Simulation summary

Within HSE, the complex formed by a substitutional vanadium impurity at the silicon site and interstitial fluorine in 4H-silicon carbide (4H polytype, charge -1, spin 1/2, on the hexagonal site of Si, about Cs symmetry, nucleus: V with 1 F at 1.89 Å and 4 C at 1.99 to 2.03 Å, part of the defect and with the most spin) (remark: transition-metal guests' couplings missed their lab check; a mean over unlike nuclei or directions; the orbital term is left out, and may be large) is found to have an isotropic hyperfine constant a_iso of vanadium-51 of -70.1 MHz and an A_dip(⁵¹V) (A∥ = A_iso + 2A_dip) of -91.3 MHz.